DFT results

Compound	Space group	Theory	Remark	Result
Ba2TiSTe2Se	Immm	DFT (PBEsol)	-	volume 29.2 Å³/atom
GaInTe$_{3}$	#160	optB88-vdW	doubtful: it includes the strain energy of another functional's geometry	formation energy -0.21 eV/atom
Ga$_{2}$PAs	#156	MACE-MPA-0 (machine-learned potential)	-	volume 22.3 Å³/atom
Cs3InF6	I4/mmm	DFT (PBEsol)	-	formation energy -2.68 eV/atom